First-principles data

## Pt (space group Fm-3m), adsorbed H* on the (111) facet, unreconstructed vicinal (557) surface, close-packed A-type steps (square microfacet), terrace width 13.6 Å, one H per 8.3 Å of step edge, adsorbed mid-terrace and bonded to 1 terrace Pt
DFT-PBEsol results
remark: not checked against measurements
relative energy ΔE with respect to the most favorable terrace site: 0.03 eV

## Cu (space group Fm-3m), adsorbed atomic F on the (111) surface, unreconstructed, with the A step (close-packed, with a square microfacet), on the vicinal (557) surface with terraces 12.4 Å wide, one F per 7.6 Å of step, with F in the terrace's middle, in an hcp hollow, bonded to 3 Cu of the terrace
RPBE on rescaled PBEsol geometries results
remark: not checked against measurements
relative energy ΔE with respect to the most favorable terrace site: 0.04 eV